Computed values

1. Ga7AlTe8 (space group P3m1): optB88-vdW computed band gap 0.34 eV
2. WSi4C5 (space group P3m1): HSE06 computed band gap 0.00 eV